We ran DFT (PBEsol) on zinc-blende ZnSe (F-43m) (-2.25% biaxial strain in the (110) plane) (remark: doubtful) and found that its static ε_r is 10.0. Measurements on unstrained ZnSe (F-43m) find a static permittivity of 9.2 (300 K).
We ran DFT (PBEsol) on Mg₂ZnO₃ (I4/mmm) and found that its static ε_r is 13.7.
When cubic perovskite strontium titanate (at 6 GPa) is calculated with DFT (PBEsol) (remark: doubtful), the static ε_r is 311.2. Experiment gives SrTiO3 (cubic, Pm-3m) at ambient pressure a static permittivity of 300.
We ran DFT (PBE) on Na2BaMgP2O8 (P-3) (-0.75% biaxial strain in the (0001) plane) and found that its static ε_r is 10.6.
When PbTiO₂S (P4mm) (at 10 GPa) is calculated with DFT (PBE) (remark: doubtful), the static ε_r is 74.6.
When arsenopyrite iron arsenic sulfide (ε_biax = -3% in the (100) plane) is calculated with DFT (PBE) (remark: doubtful), the static ε_r is 34.9.
We ran DFT (PBE) on LaLuO₃ (lanthanum lutetium oxide) (P3m1) and found that its static ε_r is 23.6. Measurements on LaLuO3 (perovskite, Pnma) find a static permittivity of 22 (single crystal).
We ran DFT (PBE) on rock-salt LiBr (Fm-3m) and found that its static ε_r is 17.5. Experimentally, it has a static permittivity of 13.295 (300 K).
We ran DFT (LDA) on rutile-type ZrO2 (P42/mnm) and found that its static ε_r is 31.9. Experiment gives ZrO2 (phase not stated) a static permittivity of 25 (gate dielectric).
We ran DFT (r2SCAN) on ordered LiCl₀.₅Br₀.₅ (P3m1) and found that its static ε_r is 4.6.
When rock-salt calcium telluride (Fm-3m) is calculated with DFT (PBE), the static ε_r is 13.1.
We ran DFT (PBE) on ferroelectric sodium nitrite (uniaxial ε_[010] = +2%, ε_⊥ = 0) and found that its static ε_r is 5.8. As measured, unstrained NaNO2 (Imm2) has a static permittivity of 8.
We ran DFT (PBEsol) on ordered Sn₀.₅Si₀.₅O₂ (Pmn2₁) (ε_biax = +1.5% in the (100) plane) and found that its static ε_r is 13.2.
We ran DFT (PBEsol) on Ga₃AsP₂O₁₂ (C2) and found that its static ε_r is 6.1.
We ran DFT (PBE) on Mg₄ZrN₄ (P-43m) and found that its static ε_r is 12.2.
We ran DFT (PBE) on hexagonal yttrium oxysulfide and found that its static ε_r is 14.6. As measured, it has a static permittivity of 18 (approximate).
When CuAlTi₂O₆ (R3) (ε_biax = -0.75% in the (0001) plane) is calculated with DFT (PBEsol) (remark: doubtful), the static ε_r is 27.2.
We ran DFT (PBEsol) on ScYO3 (Cm) and found that its static ε_r is 36.2. Experiment gives ScYO3 (amorphous) a static permittivity of 17 (film).
When SiGeN₂O (P2₁) is calculated with DFT (PBEsol), the static ε_r is 6.8.
We ran DFT (r2SCAN) on wurtzite gallium phosphide (P6₃mc) (sheared by +5.4% between the [0001] and [11-20] axes) and found that its static ε_r is 11.2. In experiments on unstrained GaP (zincblende, F-43m), the static permittivity is 11.1 (300 K).
When fluorite-type silica (Fm-3m) is calculated with DFT (PBE) (remark: doubtful), the static ε_r is 43.4. In experiments on SiO2 (amorphous, fused quartz), the static permittivity is 3.78 (at 1 kHz).
We ran DFT (PBEsol) on Cd₅ZnS₆ (P3m1) (ε_biax = +0.5% in the (0001) plane) (remark: doubtful) and found that its static ε_r is 9.7.
We ran DFT (PBE) on trirutile-type lithium hexafluorotitanate and found that its static ε_r is 10.9.
When ZnTe (F-43m) (at 4 GPa) is calculated with DFT (PBE), the static ε_r is 10.9. In the lab, ZnTe (zincblende, F-43m) at ambient pressure shows a static permittivity of 9.7 (300 K).
We ran DFT (PBE) on ordered Ge₀.₁₂₅Si₀.₈₇₅C (P3m1) and found that its static ε_r is 10.6.
When cubic rubidium sulfide (ε_biax = -2% in the (001) plane) is calculated with DFT (PBE), the static ε_r is 6.2.
When w-BN (P63mc) (+1% biaxial strain in the (0001) plane) is calculated with DFT (r2SCAN), the static ε_r is 7.0. Measurements on unstrained BN (phase not stated) find a static permittivity of 7.1 (298 K, from infrared measurement).
When spinel CdAl2O4 (Fd-3m) (+1.6% uniaxial strain along [001]) is calculated with DFT (PBEsol), the static ε_r is 9.5.
When ordered Sc₀.₅In₀.₅N (P3m1) (-3% biaxial (0001) strain at constant perpendicular cell length) is calculated with DFT (PBEsol), the static ε_r is 11.8.
When ordered Ge₀.₅Si₀.₅O₂ (Cmmm) (sheared by +3% between the [001] and [010] axes) is calculated with DFT (PBE), the static ε_r is 13.5.
When PbSiC₂ (P3m1) is calculated with DFT (PBEsol) (remark: doubtful), the static ε_r is 14.9.
When MoSeTe (R3m) is calculated with PBE+D3(BJ), the static ε_r is 17.9.